Calculated properties

DFT (PBEsol) gives BaFLaS2 [#129] a volume per atom of 25.1 Å3/atom.
DFT (PBEsol) gives Ta2Zr2GeSi [P4mm] a volume per atom of 17.5 Å3/atom.
rVV10 predicts that C3W2 [#194] has a volume per atom of 10.0 Å3/atom.
r2SCAN meta-GGA gives GePtW [#129] a volume per atom of 16.2 Å3/atom.